Calculated properties

hcp Ru (112̄1)[11̄00] symmetric tilt grain boundary containing In, 1 solute atom per 0.84 nm² | r2SCAN meta-GGA (remark: not checked against measurements; the host has moments that may be an artifact) | solute segregation energy at the fracture surface, lowest-energy site of both surfaces, relative to a substitutional site in bulk Ru (negative means attraction to the surface) -2.99 eV